## tetragonal Bi₄Pd₃Sr₂ in I4/mmm
r2SCAN+rVV10 results
wavelength of the dip in reflectivity: 480 nm
dip reflectance: 31 %